Within DFT-PBE, Ba2HfO6Zr in P4/mmm, no. 123 is found to have an a-axis length of 4.219 Å, a c of 8.438 Å, a density ρ of 7.081 g/cm³, an average nearest-neighbor distance of 2.278 Å and a Zr–neighbour distance averaged over the 6 closest atoms of 2.114 Å.
Within PBE+D3(BJ), a Ga dopant on a Ti site (Ga_Ti) in Se4SnTi in P3m1, no. 156 (1 in 4) is found to have an a-axis length of 3.724 Å, a c of 11.70 Å, an average distance from the impurity site to the 6 nearest atoms of 2.625 Å and a change in average atomic volume of -0.483 %.